First-principles data

| Formula | Symmetry | Theory | Remark | Result |
|---|---|---|---|---|
| Co₇ZrSc₁₁B₁₆ | P6/mmm | r²SCAN | the magnetic order is undecided | largest site-resolved magnetic moment 1.67 μB; saturation magnetic polarisation J_s 0.28 T; modulus of the electron spin polarization P(E_F) 12 %; energy by which FM order is favored over the best competing order 0.0 meV per magnetic atom |
| Cr₂AlLa₂N₅ | Cmcm | r²SCAN | - | largest site-resolved magnetic moment 2.33 μB; saturation magnetic polarisation J_s 0.54 T; modulus of the electron spin polarization P(E_F) 100 %; energy by which FM order is favored over the best competing order 8 meV per magnetic atom |
| VMnIn2 | P-1 | r²SCAN | the magnetic order is undecided | largest site-resolved magnetic moment 3.23 μB; saturation magnetic polarisation J_s 0.06 T; modulus of the electron spin polarization P(E_F) 6 % |
| Tc₂CrLiO₆ | R3 | r2SCAN+U | - | largest site-resolved magnetic moment 2.38 μB; saturation magnetic polarisation J_s 0.34 T; energy by which FM order is favored over the best competing order -159 meV per magnetic atom |
| ZnVO2 | R-3m | r²SCAN | - | largest site-resolved magnetic moment 2.13 μB; saturation magnetic polarisation J_s 0.00 T; energy by which FM order is favored over the best competing order -279 meV per magnetic atom |
| PbFe₅Y₁₂ | Immm | LDA | the magnetic order is undecided | largest site-resolved magnetic moment 0.47 μB; saturation magnetic polarisation J_s 0.03 T; modulus of the electron spin polarization P(E_F) 16 %; energy by which FM order is favored over the best competing order 2 meV per magnetic atom |
| YBiCo2Se5 | P21/m | r2SCAN+rVV10 | - | largest site-resolved magnetic moment 1.92 μB; saturation magnetic polarisation J_s 0.00 T; modulus of the electron spin polarization P(E_F) 0.00 % |
| VTaGe₂ | R3 | r²SCAN | - | largest site-resolved magnetic moment 1.00 μB; saturation magnetic polarisation J_s 0.00 T; modulus of the electron spin polarization P(E_F) 0.00 % |
| Fe₂CdS₄ | P3̄m1 | r²SCAN | - | largest site-resolved magnetic moment 3.43 μB; saturation magnetic polarisation J_s 0.00 T; energy by which FM order is favored over the best competing order -362 meV per magnetic atom |
| Sc₂Si | Pmma | r²SCAN | the magnetic order is undecided | largest site-resolved magnetic moment 0.27 μB; saturation magnetic polarisation J_s 0.02 T; modulus of the electron spin polarization P(E_F) 3 % |
| Al₂Fe₂Co₅Li₅O₁₄ | P2/m | r2SCAN+U | - | largest site-resolved magnetic moment 3.94 μB; saturation magnetic polarisation J_s 0.00 T; energy by which FM order is favored over the best competing order -71 meV per magnetic atom |
| TiMn₃N₃ | P4/nmm | r²SCAN | - | largest site-resolved magnetic moment 3.42 μB; saturation magnetic polarisation J_s 0.00 T; modulus of the electron spin polarization P(E_F) 0.00 %; energy by which FM order is favored over the best competing order -222 meV per magnetic atom |